First-principles data

At the r2SCAN meta-GGA level, SrTc2O8 (space group #148) (at 300 K) shows a four-phonon share of heat-carrying phonon scattering in per cent of 14 and an off-diagonal contribution to lattice thermal conductivity in percent of 15.
At the r2SCAN+rVV10 level, AuAsTe (space group #29) shows a main component V_zz of the EFG tensor at Au of 25.5 ×10²¹ V/m², an asymmetry parameter of the electric field gradient at Au of 0.06, an abs(C_Q) for Au of 338 MHz and a highest NQR transition frequency for Au of 169 MHz.
At the r2SCAN meta-GGA level, BaScPd (space group #129) shows a D(E_F) of 0.68 per eV per atom and a bare linear specific-heat coefficient γ_b of 4.80 mJ/(mol K²).
According to r2SCAN meta-GGA, Gd2IrPb (space group #123) has a main component V_zz of the EFG tensor at Ir of 4.88 ×10²¹ V/m² and an asymmetry parameter of the electric field gradient at Ir of 0.00.